Computed values

formula	symmetry	method	computed widest DOS gap near the Fermi level EF [eV]	computed HOMO-LUMO energy gap ΔEHL [eV]	observed
RhAsS	Pca21	r2SCAN meta-GGA	1.359	1.359	RhAsS (phase not stated): band gap = 1.2 eV